Simulation summary

When the P42/mnm phase of SnO2 containing 1.7×10²¹ molybdenum atoms per cm³ in place of 6.25% of its tin atoms (without spin-orbit coupling, periodic arrangement of neutral dopant atoms, undoped bulk r2SCAN cell dimensions) is calculated with r2SCAN meta-GGA (remark: not checked against measurements; dopant states pin the Fermi level, so the carrier count is an estimate), the Mo character at the bottom of the conduction band is 1.5 % and the conduction-band-edge spin splitting ΔEc (minority − majority) is 0.019 eV.